[HSE06 hybrid DFT] Ba2SrPbTe3S (Pm) (remark: doubtful: it includes the strain energy of another functional's geometry): alloy formation enthalpy from the P2/m parent compounds Ba2SrPbTe4 and Ba2SrPbS4 = 21.30 meV per atom